Task: estimate the r2SCAN on HSE06 geometries result for the point defect C_B in c-boron nitride (charge 0, spin 1/2, about C3v symmetry, nucleus: B with 4 N at 1.55 to 1.60 Å, 2.56 Å from the atom with the most spin, mean of 6 alike) (remark: this charge is never the stable one).
Answer: ¹¹B quadrupolar coupling constant C_Q 0.48 MHz and Voronoi atomic spin population ρ 0.010 electrons